Calculated properties

Formula	Space group	Method	Mean electron effective mass [electron masses]
Pt4SeS3	I-42m	HISS	0.32